the aqueous cleavage of the Ge-Ge bond of Ge(GeH3)2(OH)-GeH3 (a cluster model of germanium) by HF2⁻ with NH4⁺ (3 further explicit waters, etchant at 1 mol/L, its parts already together, direct path with no adduct) was studied in ωB97M-V/SMD//B3LYP-D4 (remark: this method missed its lab check; ωB97M-V's barriers for Ge and SiGe are far above those from measured etch rates), where its contribution of the gas-phase electronic energy to Δ‡G at T = 25 °C equals 75.7 kJ/mol, its solvation part of ΔG_act (continuum model, T = 25 °C) equals -7.6 kJ/mol, its zero-point component ΔE_ZPE of the Gibbs activation energy at 25 °C equals 4.1 kJ/mol, its thermal enthalpy term in the activation free energy at 25 °C equals -1.0 kJ/mol and its entropy term (-TΔS) of the free energy barrier at 25 °C equals 56.9 kJ/mol.